Calculations on W2Mo2NbCrC6 (Cm) with TASK yield an electronic density of states near the Fermi level (within about 0.4 eV) of 0.311 states/eV per atom. With DFT (LDA), we obtain for Na2BePbP2 (P3m1) (-3% (0001) biaxial strain) a V/N of 19.8 Å^3/atom.